Computed values

| Formula | Symmetry | Case | Theory | Theoretical VBM–CBM gap [eV] |
|---|---|---|---|---|
| TiAgAl2 | P4mm | (110) surface, 10.5 Å film | DFT-HSE06 | 0.0 |
| BaIr₂As₂ (100) surface | I4/mmm, no. 139 | 4.0 Å thick layer | r2SCAN+rVV10+SOC | 0.0 |